The (110) surface plane of orthorhombic Li2GeO3 in Cmc21 (4.8 Å thick film) was studied in PBE (remark: doubtful: it includes the strain energy of another functional's geometry), where its surface formation energy equals 0.83 J/m².
Within MACE-MPA-0 (machine-learned potential), the (001) surface plane of orthorhombic CuSr2O3 in Immm (6.4 Å thick film) is found to have a surface formation energy of 0.52 J/m².
The (100) surface plane of tetragonal MgHg2S2Se in I-4m2 (8.4 Å thick film) was studied in PBEsol, where its surface formation energy equals 0.33 J/m².
The (110) surface of gamma-TiAl in P4/mmm (8.0 Å film) was studied in LDA, where its surface formation energy equals 1.94 J/m².